DFT results

crystal	space group	theory	result
Ag4Ba3In7	C2/m	r²SCAN	mean Bader basin volume (Ba) 27.6 Å³; mean Bader basin volume (Ag) 26.2 Å³; mean Bader basin volume (In) 27.7 Å³
UPb3	Pm-3m	r²SCAN	mean Bader basin volume (U) 25.1 Å³; mean Bader basin volume (Pb) 29.9 Å³
Ca2Rh3Ga	R-3m	r²SCAN	mean Bader basin volume (Ca) 12.8 Å³; mean Bader basin volume (Rh) 21.6 Å³; mean Bader basin volume (Ga) 15.5 Å³
PtSn2Zr6	P-62m	r²SCAN	mean Bader basin volume (Zr) 18.2 Å³; mean Bader basin volume (Pt) 28.7 Å³; mean Bader basin volume (Sn) 30.7 Å³
As4FeLa2Ni3	P-4m2	r²SCAN	mean Bader basin volume (La) 20.5 Å³; mean Bader basin volume (Fe) 13.2 Å³; mean Bader basin volume (Ni) 13.3 Å³; mean Bader basin volume (As) 19.7 Å³
CLa8Rh2	C2/m	r²SCAN	mean Bader basin volume (La) 32.3 Å³; mean Bader basin volume (Rh) 31.9 Å³; mean Bader basin volume (C) 18.9 Å³
BaSrTe4	P4/nbm	r2SCAN+rVV10	mean Bader basin volume (Ba) 28.4 Å³; mean Bader basin volume (Sr) 20.2 Å³; mean Bader basin volume (Te) 42.5 Å³
LaNi2ScSi2	P-3m1	r²SCAN	mean Bader basin volume (La) 22.6 Å³; mean Bader basin volume (Sc) 9.8 Å³; mean Bader basin volume (Ni) 16.3 Å³; mean Bader basin volume (Si) 20.1 Å³
Ag3AlCa4	Pmm2	r²SCAN	mean Bader basin volume (Ca) 16.5 Å³; mean Bader basin volume (Ag) 38.2 Å³; mean Bader basin volume (Al) 36.0 Å³
Cl4Na2O2U	C2/m	r2SCAN+rVV10	mean Bader basin volume (Na) 9.8 Å³; mean Bader basin volume (U) 16.1 Å³; mean Bader basin volume (O) 19.1 Å³; mean Bader basin volume (Cl) 35.4 Å³
GaNa3P2	Ibam	r²SCAN	mean Bader basin volume (Na) 10.9 Å³; mean Bader basin volume (Ga) 15.1 Å³; mean Bader basin volume (P) 43.8 Å³
O12Pu3Rb2V	C2/m	r2SCAN+U	mean Bader basin volume (Rb) 30.9 Å³; mean Bader basin volume (Pu) 14.5 Å³; mean Bader basin volume (V) 6.3 Å³; mean Bader basin volume (O) 16.2 Å³
V12MoRu3	P4/mmm	r²SCAN	mean Bader basin volume (V) 11.4 Å³; mean Bader basin volume (Mo) 18.1 Å³; mean Bader basin volume (Ru) 19.3 Å³
rhombohedral perovskite AlO3Pr	-	r²SCAN	mean Bader basin volume (Pr) 15.6 Å³; mean Bader basin volume (Al) 3.1 Å³; mean Bader basin volume (O) 11.7 Å³
La3Zn8	Immm	r²SCAN	mean Bader basin volume (La) 24.3 Å³; mean Bader basin volume (Zn) 20.7 Å³
Ag2Ca	Cmcm	r²SCAN	mean Bader basin volume (Ca) 15.1 Å³; mean Bader basin volume (Ag) 26.6 Å³
AuS3SrY	Cmcm	r²SCAN	mean Bader basin volume (Sr) 18.9 Å³; mean Bader basin volume (Y) 14.3 Å³; mean Bader basin volume (Au) 22.0 Å³; mean Bader basin volume (S) 27.4 Å³
Ag2SnGeS4	Pmn21	r²SCAN	mean Bader basin volume (Ag) 21.7 Å³; mean Bader basin volume (Sn) 24.9 Å³; mean Bader basin volume (Ge) 13.2 Å³; mean Bader basin volume (S) 26.4 Å³
AuCa3O	Pm-3m	r²SCAN	mean Bader basin volume (Ca) 14.4 Å³; mean Bader basin volume (Au) 47.9 Å³; mean Bader basin volume (O) 15.6 Å³
Au4CaZn	Cmcm	r²SCAN	mean Bader basin volume (Ca) 13.0 Å³; mean Bader basin volume (Au) 22.6 Å³; mean Bader basin volume (Zn) 12.7 Å³
Au4Cs7F	C2/m	r²SCAN	mean Bader basin volume (Cs) 43.4 Å³; mean Bader basin volume (Au) 51.0 Å³; mean Bader basin volume (F) 21.4 Å³
ErK3S6Tb2	C2/m	r2SCAN+rVV10	mean Bader basin volume (K) 20.6 Å³; mean Bader basin volume (Tb) 16.2 Å³; mean Bader basin volume (Er) 14.9 Å³; mean Bader basin volume (S) 32.6 Å³
Au2Na6O	Fm-3m	r²SCAN	mean Bader basin volume (Na) 10.8 Å³; mean Bader basin volume (Au) 52.5 Å³; mean Bader basin volume (O) 20.2 Å³
Cu2LaY	Amm2	r²SCAN	mean Bader basin volume (La) 25.1 Å³; mean Bader basin volume (Y) 18.9 Å³; mean Bader basin volume (Cu) 24.5 Å³